Task: estimate the a collision-limit estimate on r2SCAN-D4//PBE0-D3(BJ) result for the gas-phase reaction InMe3(NH2Me) → InMe3 + MeNH2 (remark: not checked against measurements).
Answer: upper limit of log10 k∞ (k∞ in s⁻¹) at 200 °C 9.9, upper limit of log10 k∞ (k∞ in s⁻¹) at 300 °C 11.3 and upper limit of log10 k∞ (k∞ in s⁻¹) at 400 °C 12.2

Q: What does a collision-limit estimate on ωB97M-V//PBE0-D3(BJ) give for the gas-phase reaction [TaH5]2 → 2 TaH5 (remark: not checked against measurements)?
A: The upper limit of log10 k∞ (k∞ in s⁻¹) at 200 °C is -12.9, the upper limit of log10 k∞ (k∞ in s⁻¹) at 300 °C is -7.5 and the upper limit of log10 k∞ (k∞ in s⁻¹) at 400 °C is -3.6.

Q: What does a collision-limit estimate on CCSD(T)//PBE0-D3(BJ) give for the gas-phase reaction YCp2(tBu) → YCp2 + tBu (remark: not checked against measurements; the program warned about an electronic state)?
A: The upper limit of log10 k∞ (k∞ in s⁻¹) at 200 °C is -6.9, the upper limit of log10 k∞ (k∞ in s⁻¹) at 300 °C is -2.1 and the upper limit of log10 k∞ (k∞ in s⁻¹) at 400 °C is 1.2.

Task: estimate the a collision-limit estimate on PBE0-D3(BJ) result for the gas-phase reaction AlMe2Cl(AsH3) → AlMe2Cl + AsH3 (remark: not checked against measurements).
Answer: upper limit of log10 k∞ (k∞ in s⁻¹) at 200 °C 12.4

Task: estimate the a collision-limit estimate on r2SCAN-D4//PBE0-D3(BJ) result for the gas-phase reaction La(OiPr)3 → La(OiPr)2 + OiPr (remark: not checked against measurements).
Answer: upper limit of log10 k∞ (k∞ in s⁻¹) at 200 °C -28.5, upper limit of log10 k∞ (k∞ in s⁻¹) at 300 °C -20.1 and upper limit of log10 k∞ (k∞ in s⁻¹) at 400 °C -14.2

Q: What does a collision-limit estimate on r2SCAN-D4//PBE0-D3(BJ) give for the gas-phase reaction AlMe(OMe)2 → Al(OMe)2 + Me (remark: not checked against measurements)?
A: The upper limit of log10 k∞ (k∞ in s⁻¹) at 200 °C is -18.1, the upper limit of log10 k∞ (k∞ in s⁻¹) at 300 °C is -11.8 and the upper limit of log10 k∞ (k∞ in s⁻¹) at 400 °C is -7.4.

Q: What does a collision-limit estimate on PBE0-D3(BJ) give for the gas-phase reaction WCl3(NMe2)3 → WCl2(NMe2)3 + Cl (remark: not checked against measurements; the functionals disagree widely)?
A: The upper limit of log10 k∞ (k∞ in s⁻¹) at 200 °C is -12.6, the upper limit of log10 k∞ (k∞ in s⁻¹) at 300 °C is -7.5 and the upper limit of log10 k∞ (k∞ in s⁻¹) at 400 °C is -3.8.

Q: What does a collision-limit estimate on PBE0-D3(BJ) give for the gas-phase reaction FeCpEt(CO)2 → FeCp(CO)2 + Et (remark: not checked against measurements)?
A: The upper limit of log10 k∞ (k∞ in s⁻¹) at 200 °C is 3.7, the upper limit of log10 k∞ (k∞ in s⁻¹) at 300 °C is 6.6 and the upper limit of log10 k∞ (k∞ in s⁻¹) at 400 °C is 8.7.

Task: estimate the a collision-limit estimate on r2SCAN-D4//PBE0-D3(BJ) result for the gas-phase reaction [Mg(SiH3)2]2 → 2 Mg(SiH3)2 (remark: not checked against measurements).
Answer: upper limit of log10 k∞ (k∞ in s⁻¹) at 200 °C 8.3, upper limit of log10 k∞ (k∞ in s⁻¹) at 300 °C 10.1 and upper limit of log10 k∞ (k∞ in s⁻¹) at 400 °C 11.4

Q: What does a collision-limit estimate on ωB97M-V//PBE0-D3(BJ) give for the gas-phase reaction Se(OH) → Se + OH (remark: not checked against measurements)?
A: The upper limit of log10 k∞ (k∞ in s⁻¹) at 200 °C is -14.5, the upper limit of log10 k∞ (k∞ in s⁻¹) at 300 °C is -9.2 and the upper limit of log10 k∞ (k∞ in s⁻¹) at 400 °C is -5.5.

Q: What does a collision-limit estimate on CCSD(T)//PBE0-D3(BJ) give for the gas-phase reaction Si(hmds)(OMe)3 → Si(OMe)3 + hmds (hmds: bis(trimethylsilyl)amido) (remark: not checked against measurements)?
A: The upper limit of log10 k∞ (k∞ in s⁻¹) at 200 °C is -34.5, the upper limit of log10 k∞ (k∞ in s⁻¹) at 300 °C is -24.7 and the upper limit of log10 k∞ (k∞ in s⁻¹) at 400 °C is -17.8.

Task: estimate the a collision-limit estimate on CCSD(T)//PBE0-D3(BJ) result for the gas-phase reaction MoF4(OH) → MoF4 + OH (remark: not checked against measurements).
Answer: upper limit of log10 k∞ (k∞ in s⁻¹) at 200 °C -18.3, upper limit of log10 k∞ (k∞ in s⁻¹) at 300 °C -12.0 and upper limit of log10 k∞ (k∞ in s⁻¹) at 400 °C -7.6

Q: What does a collision-limit estimate on PBE0-D3(BJ) give for the gas-phase reaction SiH3(vinyl) → SiH3 + vinyl (remark: not checked against measurements)?
A: The upper limit of log10 k∞ (k∞ in s⁻¹) at 200 °C is -24.1, the upper limit of log10 k∞ (k∞ in s⁻¹) at 300 °C is -16.6 and the upper limit of log10 k∞ (k∞ in s⁻¹) at 400 °C is -11.4.

Q: What does a collision-limit estimate on ωB97M-V//PBE0-D3(BJ) give for the gas-phase reaction Nb(tBu)F4 → NbF4 + tBu (remark: not checked against measurements)?
A: The upper limit of log10 k∞ (k∞ in s⁻¹) at 200 °C is -1.8, the upper limit of log10 k∞ (k∞ in s⁻¹) at 300 °C is 1.8 and the upper limit of log10 k∞ (k∞ in s⁻¹) at 400 °C is 4.4.

Q: What does a collision-limit estimate on r2SCAN-D4//PBE0-D3(BJ) give for the gas-phase reaction ZrCl3(NC4H8) → ZrCl3 + NC4H8 (NC4H8: pyrrolidino) (remark: not checked against measurements)?
A: The upper limit of log10 k∞ (k∞ in s⁻¹) at 200 °C is -20.0, the upper limit of log10 k∞ (k∞ in s⁻¹) at 300 °C is -13.2 and the upper limit of log10 k∞ (k∞ in s⁻¹) at 400 °C is -8.4.

Q: What does a collision-limit estimate on ωB97M-V//PBE0-D3(BJ) give for the gas-phase reaction Cu(iPr-fmd)2 → Cu(iPr-fmd) + iPr-fmd (iPr-fmd: N,N'-diisopropylformamidinato) (remark: not checked against measurements)?
A: The upper limit of log10 k∞ (k∞ in s⁻¹) at 200 °C is -7.5, the upper limit of log10 k∞ (k∞ in s⁻¹) at 300 °C is -2.5 and the upper limit of log10 k∞ (k∞ in s⁻¹) at 400 °C is 1.0.

Q: What does a collision-limit estimate on ωB97M-V//PBE0-D3(BJ) give for the gas-phase reaction GeMe3(NH2) → GeMe3 + NH2 (remark: not checked against measurements)?
A: The upper limit of log10 k∞ (k∞ in s⁻¹) at 200 °C is -22.8, the upper limit of log10 k∞ (k∞ in s⁻¹) at 300 °C is -15.7 and the upper limit of log10 k∞ (k∞ in s⁻¹) at 400 °C is -10.7.

Task: estimate the a collision-limit estimate on r2SCAN-D4//PBE0-D3(BJ) result for the gas-phase reaction ScCl2(NMe2) → ScCl2 + NMe2 (remark: not checked against measurements).
Answer: upper limit of log10 k∞ (k∞ in s⁻¹) at 200 °C -20.5, upper limit of log10 k∞ (k∞ in s⁻¹) at 300 °C -13.5 and upper limit of log10 k∞ (k∞ in s⁻¹) at 400 °C -8.7

Q: What does a collision-limit estimate on ωB97M-V//PBE0-D3(BJ) give for the gas-phase reaction In(NH2)3 → In(NH2)2 + NH2 (remark: not checked against measurements)?
A: The upper limit of log10 k∞ (k∞ in s⁻¹) at 200 °C is -14.8, the upper limit of log10 k∞ (k∞ in s⁻¹) at 300 °C is -9.0 and the upper limit of log10 k∞ (k∞ in s⁻¹) at 400 °C is -4.9.

Task: estimate the a collision-limit estimate on CCSD(T)//PBE0-D3(BJ) result for the gas-phase reaction TaF4(OSiMe3) → TaF4 + OSiMe3 (remark: not checked against measurements).
Answer: upper limit of log10 k∞ (k∞ in s⁻¹) at 200 °C -40.5, upper limit of log10 k∞ (k∞ in s⁻¹) at 300 °C -30.1 and upper limit of log10 k∞ (k∞ in s⁻¹) at 400 °C -22.8

Q: What does a collision-limit estimate on ωB97M(2)//PBE0-D3(BJ) give for the gas-phase reaction TiCp(OMe)3 → Ti(OMe)3 + Cp (remark: not checked against measurements)?
A: The upper limit of log10 k∞ (k∞ in s⁻¹) at 200 °C is -11.7, the upper limit of log10 k∞ (k∞ in s⁻¹) at 300 °C is -5.8 and the upper limit of log10 k∞ (k∞ in s⁻¹) at 400 °C is -1.7.

Task: estimate the a collision-limit estimate on PBE0-D3(BJ) result for the gas-phase reaction Ru(iPr-amd)2 → Ru(iPr-amd) + iPr-amd (iPr-amd: N,N'-diisopropylacetamidinato) (remark: not checked against measurements; a ground state's spin is unsure).
Answer: upper limit of log10 k∞ (k∞ in s⁻¹) at 200 °C -24.3, upper limit of log10 k∞ (k∞ in s⁻¹) at 300 °C -16.2 and upper limit of log10 k∞ (k∞ in s⁻¹) at 400 °C -10.5

Task: estimate the a collision-limit estimate on r2SCAN-D4//PBE0-D3(BJ) result for the gas-phase reaction Co(acac)(CO)2 → Co(acac)(CO) + CO (acac: acetylacetonato) (remark: not checked against measurements; a ground state's spin is unsure).
Answer: upper limit of log10 k∞ (k∞ in s⁻¹) at 200 °C 4.4, upper limit of log10 k∞ (k∞ in s⁻¹) at 300 °C 6.6 and upper limit of log10 k∞ (k∞ in s⁻¹) at 400 °C 8.2

Q: What does a collision-limit estimate on PBE0-D3(BJ) give for the gas-phase reaction TaF5(C2H4) → TaF5 + C2H4 (remark: not checked against measurements; at the collision or kT/h limit)?
A: The upper limit of log10 k∞ (k∞ in s⁻¹) at 200 °C is 13.0.